Simulation summary

1. orthorhombic AgAlNi2 in Fmmm, orthorhombic: HISS computed band gap 0.0 eV
2. emplectite (BiCuS2): r2SCAN meta-GGA computed E_g^dir 0.878 eV; vs experiment: band gap 1.65 eV